Calculated properties

r2SCAN+D4 run on gamma-O2Te, (100) surface, 6.4 Å thick film finished: CBM depth below vacuum = 3.70 eV
r²SCAN run on GaInSTe, neutral Te(S) in a sheet, cell size N_atoms = 36 (remark: doubtful) finished: CBM depth below vacuum = 4.14 eV